First-principles data

the Σ7 (321) symmetric tilt boundary about [-111] in CsCl-type NiAl with silicon in place of aluminum (solute coverage of 1.09 nm⁻²) was studied in r2SCAN meta-GGA (remark: not checked against measurements), where its segregation energy from the same sort of site in bulk NiAl (negative if bound) (most stable site) equals -0.53 eV.